Computed values

When Mn7VB8 (P-1) (middle pair) is calculated with r2SCAN, the minimum distance between the two vanadium atoms is 4.016 angstrom.

We ran r2SCAN-L on the neutral magnesium vacancy (V_Mg) in Ga3Mg (Pm-3m, #221) (supercell size: 32 atoms, chemical potential limit: Ga-rich) (remark: doubtful: it includes the strain energy of another functional's geometry) and found that its defect formation energy is 0.1 eV.

We ran LDA on GaAl3N2PSb (Amm2, #38) (remark: doubtful: it includes the strain energy of another functional's geometry) and found that its ΔE_mix vs. Amm2 Ga4N2PSb and Amm2 Al4N2PSb is -3.609 meV/atom.

When the (110) surface of NaLi2Sb (Fm-3m) (12.0 Å film) is calculated with r2SCAN, the electron affinity is 2.7 eV.

We ran PET-OMat-S (machine-learned potential) on Ni5Fe (P4/mmm, #123) and found that its E_form is 0.0 eV atom⁻¹.

When the (100) surface of Zr2PdAl2 (P4/mbm) (19.4 Å film) is calculated with HSE12, the work function is 3.4 eV.

We ran HSE06 on In3Mg8 (C2/m, #12) and found that its average DOS within approximately ±0.4 eV of the Fermi level is 0.338 states/eV per atom.

We ran r2SCAN on the (10-11) surface of Ni2H (P-3m1) (9.6 Å film) and found that its magnetization M is 0.3 μ_B/atom.

When CaLa4N4 (I4/m) is calculated with PBEsol, the average DOS within approximately ±0.2 eV of the Fermi level is 0.574 states/eV per atom, the GH is 48.63 GPa, the Young's modulus (Voigt–Reuss–Hill average) is 120.4 GPa, the second-order elastic constant C11 is 123.2 GPa, the second-order elastic constant C12 is 44.55 GPa and the second-order elastic constant C13 is 47.30 GPa.

When Mo4W5Ta (P4/mmm, #123) is calculated with PET-OMAD-S (machine-learned potential) (remark: without LO-TO splitting), the ω_max(Γ) is 260 cm⁻¹.

When the neutral silver vacancy (V_Ag) (5-fold site) in MnAg3P2O8 (P-1, #2) (supercell size: 42 atoms, reference: pure elements) is calculated with r2SCAN, the defect formation energy is 0.6 eV.

We ran HSE06 on KO (Cmce, #64) and found that its E_form is -1.0 eV atom⁻¹. In the lab, KO (Cmce) shows a formation enthalpy of -494.1 kJ/mol for K2O2 (298.15 K).

We ran PBEsol on AgAu4Mn (P4/mmm, #123) (remark: not the ground state) and found that its volume per atom is 17 Å³/atom.

When the (10-10) surface plane of GaPd2Ba (P6_3/mmc, #194) (3.8 Å thick film) is calculated with mBEEF (remark: doubtful: it includes the strain energy of another functional's geometry), the surface formation energy is 1.0 J m-2.

We ran HSE06 on CaAu4Cd2 (I4/mmm) and found that its average DOS within approximately ±0.4 eV of the Fermi level is 0.276 states/eV per atom.

When the (11-20) surface plane of RuPbTeO6 (P312, #149) (5.3 Å thick film) is calculated with r2SCAN, the magnetization M is 0.0 μ_B/atom.

When the (100) surface plane of Cu5Mg (C2/m, #12) (15.5 Å thick film) is calculated with PBEsol, the calculated VBM–CBM gap is 0.0 eV.

We ran SG4 on a two-dimensional structure of SnTeS4 (C2/m, #12) (5L) (remark: doubtful: the cell may not be fully relaxed) and found that its electron affinity is 5.0 eV.

We ran optB88-vdW on the (110) surface plane of Zn2Rh3Mo (P4/mmm, #123) (6.0 Å thick film) and found that its average DOS within approximately ±0.2 eV of the Fermi level is 0.896 states/eV per atom.

We ran PBEsol on Rh8Ir7CoTi8 (P2, #3) and found that its volumetric mass density is 12.87 g/cm^3, its average nearest-neighbor distance is 2.622 angstrom, its lattice constant a is 5.325 angstrom, its b-axis length is 7.695 angstrom, its cell parameter along the c axis is 8.514 angstrom and its conventional unit-cell parameter β is 105.1 °.

When zinc-site mercury (Hg_Zn) in Zn2WTi3 (P4/mmm, #123) (substitution level 1/8) is calculated with LDA, the average DOS within approximately ±0.4 eV of the Fermi level is 0.907 states/eV per atom.

When Zr2Hf2S5O (Cm, #8) is calculated with MACE-MPA-0 (machine-learned potential), the E_form is -1.8 eV atom⁻¹.

When CuSc2Se (Cmcm, #63) is calculated with r2SCAN+SOC (remark: doubtful: it includes the strain energy of another functional's geometry), the E_form is -1.1 eV atom⁻¹.

When carbon-site boron (B_C) (site 1 of 2) in Hf5C4O (C2/m, #12) (substitution level 1/12) is calculated with PBEsol, the average DOS within approximately ±0.4 eV of the Fermi level is 0.207 states/eV per atom.

When the (100) surface plane of Ni3Si (I4/mmm, #139) (5.2 Å thick film) is calculated with MACE-MPA-0 (machine-learned potential), the surface formation energy is 2.4 J m-2.

We ran mBEEF on the neutral oxygen vacancy (V_O) in InIr2O6 (P-31m, #162) (supercell size: 27 atoms, reference: pure elements) (remark: doubtful: it includes the strain energy of another functional's geometry) and found that its defect formation energy is 3.1 eV.

We ran HSE06 on titanium-site antimony (Sb_Ti) in A15 IrTi3 (substitution level 1/24) and found that its average DOS within approximately ±0.4 eV of the Fermi level is 0.767 states/eV per atom.

When barium-site potassium (K_Ba) in BaSe2S (P-42_1m, #113) (substitution level 1/8) is calculated with PET-MAD-S 1.6 (machine-learned potential), the substitution energy is 2.5 eV.

We ran PBEsol on a neutral Ga vacancy in SrZnGa (Imm2) (24-atom cell, from the pure elements) and found that its defect formation energy is 1.6 eV.

When FeRuCaSi2 (I-4m2, #119) is calculated with PBEsol, the average DOS within approximately ±0.4 eV of the Fermi level is 0.765 states/eV per atom.

When neutral antisite tantalum on the tungsten sublattice (Ta_W) (site 1 of 2) in W2Ta3N5 (Amm2, #38) (supercell size: 50 atoms, reference: pure elements) is calculated with PBEsol, the defect formation energy is -2.1 eV.

We ran r2SCAN on the (11-20) surface of Hf4C2AsTe (P-6m2) (8.6 Å film) and found that its average DOS within approximately ±0.2 eV of the Fermi level is 0.437 states/eV per atom.